formula & system & theory & remark & result \\
\hline
the sublimation Cu2(C10H22N3)2(s) → Cu2(C10H22N3)2(g) (C10H22N3 has SMILES CC(C)N=C([N-]C(C)C)NC(C)C) & molecular crystal, space group C2/c, 2 formula units per primitive cell & rev-vdW-DF2 & this method missed its lab check on differences between like compounds; this functional's sublimation energies depend on the pseudopotentials & ΔE$_{sub}$ (static, no vibrations) 146.0 kJ/mol; ΔH$_{sub}$(298 K) estimated as ΔE$_{static}$ − 2RT 141.0 kJ/mol; crystal dissociation energy into unrelaxed monomers 155.2 kJ/mol; ΔE$_{intra}$ (crystal conformation → relaxed gas-phase conformation) -9.2 kJ/mol \\
solid Tl(Me)3 & molecular crystal, space group P-1 & r2SCAN+rVV10//rev-vdW-DF2 & the same calculation in rev-vdW-DF2 missed its lab check on differences between like compounds & ΔE$_{sub}$ (static, no vibrations) 75.1 kJ/mol; molar sublimation enthalpy Δ_subH_m(298 K) 67.8 kJ/mol \\
solid Ti(C7H13BN)Cl3 & molecular crystal, space group P21, 2 formula units per primitive cell & r2SCAN-D4//rev-vdW-DF2 & the same calculation in rev-vdW-DF2 missed its lab check on differences between like compounds & ΔE$_{sub}$ (static, no vibrations) 88.8 kJ/mol; molar sublimation enthalpy Δ_subH_m(298 K) 84.7 kJ/mol; D4 dispersion contribution to the static sublimation energy 50.3 kJ/mol \\
sublimation Ga2(C7H10NO)2(Me)4(s) → Ga2(C7H10NO)2(Me)4(g) (C7H10NO has SMILES [O-]N=C1CC2CCC1C2) & crystalline molecular solid, C2/c symmetry, primitive-cell Z = 2 & rev-vdW-DF2 & this method missed its lab check on differences between like compounds; this functional's sublimation energies depend on the pseudopotentials & ΔE$_{sub}$ (static, no vibrations) 149.5 kJ/mol; ΔH$_{sub}$(298 K) estimated as ΔE$_{static}$ − 2RT 144.6 kJ/mol; crystal dissociation energy into unrelaxed monomers 155.8 kJ/mol; ΔE$_{intra}$ (crystal conformation → relaxed gas-phase conformation) -6.2 kJ/mol \\
solid Ti(C4H10Se)2Cl4 (C4H10Se has SMILES CC[Se]CC) & crystalline molecular solid, P21/c symmetry, primitive-cell Z = 4 & PBE0-D4//rev-vdW-DF2 & the same calculation in rev-vdW-DF2 missed its lab check on differences between like compounds & ΔE$_{sub}$ (static, no vibrations) 119.5 kJ/mol; ΔH$_{sub}$(298 K) estimated as ΔE$_{static}$ − 2RT 114.5 kJ/mol; D4 dispersion contribution to the static sublimation energy 117.1 kJ/mol \\
solid-state Ni(C$_{5}$H$_{5}$)$_{2}$ & molecular crystal, P21/c, Z = 2 (primitive cell), ordered model of the disordered structure & PBE0-D4//rev-vdW-DF2 & the same calculation in rev-vdW-DF2 missed its lab check on differences between like compounds & ΔE$_{sub}$ (static, no vibrations) 74.9 kJ/mol; molar sublimation enthalpy Δ_subH_m(298 K) 68.8 kJ/mol; D4 dispersion contribution to the static sublimation energy 78.6 kJ/mol \\
solid Ga(C2H6Se)Cl3 (C2H6Se has SMILES C[Se]C) & molecular crystal, space group Pbcm, 4 formula units per primitive cell & rev-vdW-DF2 & this method missed its lab check on differences between like compounds; this functional's sublimation energies depend on the pseudopotentials & ΔE$_{sub}$ (static, no vibrations) 103.0 kJ/mol; molar sublimation enthalpy Δ_subH_m(298 K) 97.5 kJ/mol; crystal dissociation energy into unrelaxed monomers 123.0 kJ/mol; ΔE$_{intra}$ (crystal conformation → relaxed gas-phase conformation) -19.9 kJ/mol \\
solid Al(CH2tBu)2(acac) (CH2tBu has SMILES CC(C)(C)[CH2-]) & molecular crystal, space group P-1, 2 formula units per primitive cell, hypothetical packing copied from the In analogue & r2SCAN+rVV10//rev-vdW-DF2 & the same calculation in rev-vdW-DF2 missed its lab check on differences between like compounds & ΔE$_{sub}$ (static, no vibrations) 113.3 kJ/mol; ΔH$_{sub}$(298 K) estimated as ΔE$_{static}$ − 2RT 108.4 kJ/mol \\
solid Ir(cod)(C5H5) & molecular solid in P21/c, primitive cell of 4 formula units, assumed to pack like the corresponding cobalt compound & r2SCAN+rVV10//rev-vdW-DF2 & the same calculation in rev-vdW-DF2 missed its lab check on differences between like compounds & ΔE$_{sub}$ (static, no vibrations) 111.0 kJ/mol; ΔH$_{sub}$(298 K) estimated as ΔE$_{static}$ − 2RT 106.0 kJ/mol \\
solid C9H27ClGe4 (SMILES [CH3][Ge]([CH3])([CH3])[Ge]([Cl])([Ge]([CH3])([CH3])[CH3])[Ge]([CH3])([CH3])[CH3]) & molecular crystal, space group Pa-3, 8 formula units per primitive cell, hypothetical packing copied from the Si analogue & rev-vdW-DF2 & this method missed its lab check on differences between like compounds; this functional's sublimation energies depend on the pseudopotentials & ΔE$_{sub}$ (static, no vibrations) 102.4 kJ/mol; ΔH$_{sub}$(298 K) estimated as ΔE$_{static}$ − 2RT 97.4 kJ/mol; crystal dissociation energy into unrelaxed monomers 108.2 kJ/mol; ΔE$_{intra}$ (crystal conformation → relaxed gas-phase conformation) -5.8 kJ/mol \\
solid Ti(C10H19BN)Cl3 & molecular crystal, space group P21/c, 4 formula units per primitive cell & r2SCAN-D4//rev-vdW-DF2 & the same calculation in rev-vdW-DF2 missed its lab check on differences between like compounds & ΔE$_{sub}$ (static, no vibrations) 102.6 kJ/mol; ΔH$_{sub}$(298 K) estimated as ΔE$_{static}$ − 2RT 97.6 kJ/mol; D4 dispersion contribution to the static sublimation energy 60.2 kJ/mol \\
solid Ti(C11H19O4)2(NEt2)2 (C11H19O4 has SMILES CC(C)(C)OC(=O)C=C([O-])OC(C)(C)C) & molecular crystal, space group P-1, 4 formula units per primitive cell, an ordered model of a disordered crystal & r2SCAN+rVV10//rev-vdW-DF2 & the same calculation in rev-vdW-DF2 missed its lab check on differences between like compounds & ΔE$_{sub}$ (static, no vibrations) 164.4 kJ/mol; ΔH$_{sub}$(298 K) estimated as ΔE$_{static}$ − 2RT 159.5 kJ/mol \\